Calculated properties

crystal  symmetry  method  result
CH₆F₆N₃P  #166  r2SCAN+D3(BJ)  computed electronic band gap 6.04 eV
GeSi5  P-3m1  GFN1-xTB (tight binding)  directionally averaged hole effective mass (harmonic mean) 0.236 mₑ
Pt₃SiGe₄  #6  r2SCAN  enthalpy of formation -0.25 eV atom⁻¹
Hf₂BiAs  #166  r2SCAN  crystallographic density Dx 11.73 g cm⁻³; average nearest-neighbor distance 2.748 angstrom; unit-cell parameter a 3.963 angstrom; unit cell dimension c 20.02 angstrom; average Hf-site bond length (3 nearest neighbors) 2.651 angstrom